Simulation summary

SnGeSTe [Cm]
functional: PET-MAD-S 1.6 (machine-learned potential)
bulk modulus: 24 GPa

V₂In₂O₃S₃ [C2]
functional: CHGNet 0.3.0 (machine-learned potential)
bulk modulus: 58 GPa

MgCdZnO3 [P-3m1]
functional: SevenNet-l3i5 (machine-learned potential)
bulk modulus: 151 GPa

Al₆InP₅As₂ [Imm2]
functional: MACE-MPA-0 (machine-learned potential)
bulk modulus: 88 GPa

AlInBAs₃ [P3m1]
functional: DFT-PBE
bulk modulus: 67 GPa

NiPtTe₂ [R3m]
functional: MACE-MPA-0 (machine-learned potential)
bulk modulus: 41 GPa

Na [Im-3m]
functional: DFT (LDA)
bulk modulus: 9 GPa
observed: bulk modulus 6.3 GPa (299 K, direct isothermal compression)

Ga₆InAlSb₈ [F-43m]
functional: PET-OMAD-S+D3(BJ) (machine-learned potential)
bulk modulus: 53 GPa

Cd2Zn2S3Te [P3m1]
functional: PET-MAD-S 1.6 (machine-learned potential)
bulk modulus: 57 GPa

GaIn₃SbP₃ [R3m]
functional: MACE-MPA-0 (machine-learned potential)
bulk modulus: 60 GPa

Ti2VCN2 [P-3m1]
functional: PET-OMAD-S (machine-learned potential)
bulk modulus: 279 GPa

ScSbSe₂Te [R3m]
functional: PBE+D3(BJ)
bulk modulus: 41 GPa